DFT results

Calculations on OsOF3 (space group Cmcm, No. 63) with r2SCAN+rVV10 yield a mean Bader basin volume (Os) of 10.4 Å³, a mean Bader basin volume (O) of 11.2 Å³ and a mean Bader basin volume (F) of 12.1 Å³.

With DFT (r2SCAN), we obtain for Al4Ni2HfLa (space group Amm2, No. 38) a mean Bader basin volume (La) of 20.8 Å³, a mean Bader basin volume (Hf) of 17.4 Å³, a mean Bader basin volume (Ni) of 24.6 Å³ and a mean Bader basin volume (Al) of 12.8 Å³.